Calculated properties

When FePt2Be (space group P4/mmm) is calculated with r²SCAN, the largest site-resolved magnetic moment is 3.33 Bohr magnetons, the spontaneous magnetization is 0.84 T, the spin polarization ratio at the Fermi energy (absolute value) is 32 % and the min(E_non-FM) − EFM is 20 meV per magnetic atom.